Compound	System	Theory	Remark	Result
SiHCl2 adsorbed on Si-terminated MnP-type RhSi(011) (axes b < a < c) precovered with 4.4 CH2CHCH2 per nm²	supercell area of 1.58 nm²	rev-vdW-DF2	this method missed its lab check on clean surfaces; the layer rearranges into a higher form than its reference, and a lower one may exist	formation energy relative to HCl(g), SiH4(g) and H2(g) -1.99 eV
Al(CH3CH(CH2)CH3)/RuAl(110) (Al/Ru-terminated)	-	RPBE//rev-vdW-DF2	the same calculation in rev-vdW-DF2 missed its lab check	formation energy w.r.t. Al(s) + CH4(g) + H2(g) 1.97 eV
H* on Al/Ir-terminated IrAl(110) with 2.9 PF3* per nm²	supercell area of 1.02 nm²	r²SCAN+rVV10//rev-vdW-DF2	the same calculation in rev-vdW-DF2 missed its lab check on clean surfaces	ΔE_form, H2(g) reference -0.82 eV; adsorption energy penalty vs. the clean surface (positive = weaker binding) -0.09 eV
interstitial oxygen near the interface between amorphous HfO2 and the underlying amorphous InGaZnO4	3.2 Å into the amorphous HfO2 from interface 2, bonded to 1 Hf + 1 O at charge +2, bonded to 1 Ga + 2 In + 1 Zn at charge -2, Fermi level at the VBM of amorphous InGaZnO4, against O2 molecules	HISS	one site in one model; the defect moves or rebonds away from this site; not checked against measurements	formation energy of the 0 charge state 0.71 eV
V_O in amorphous In-Hf-Zn-O (In:Hf:Zn = 3:1:2 at. ratio)	mean over sites, Fermi level at the conduction band minimum, against ½O2	DD-PBE0	a learned potential made the glass; not checked against measurements	energy required to form the defect in charge state +2 3.77 eV
Si substituting for C close to the interface between Al2O3 and 4H-SiC(0001)	0.5 Å into the 4H-SiC from interface 2, the C face, (000-1), of 4H-SiC against Al2O3, at a site bonded to 1 O + 3 Si, Fermi level at the VBM of 4H-SiC, against Si and graphite	r2SCAN	one site in one model; involves a charge that breaks a bond of the interface's own; not converged with the cell's size; not checked against measurements	formation energy of the -1 charge state 2.14 eV
hydrogen adatom on CH2CHCH2-precovered iridium (211) (1.8 × 10¹⁴ CH2CHCH2 per cm²)	supercell area of 1.09 nm²	rev-vdW-DF2	this method missed its lab check on clean surfaces	ΔE_form, H2(g) reference -0.75 eV; adsorption energy penalty vs. the clean surface (positive = weaker binding) 0.02 eV
Al(Me-amd)(C2H5) adsorbed on Al/Cu-terminated η2-CuAl(001) (axes b < c < a)	Me-amd: N,N'-dimethylacetamidinate	r²SCAN+rVV10//rev-vdW-DF2	the same calculation in rev-vdW-DF2 missed its lab check	E_f (vs. Al(s), CH4(g), NH3(g), H2(g)) 3.28 eV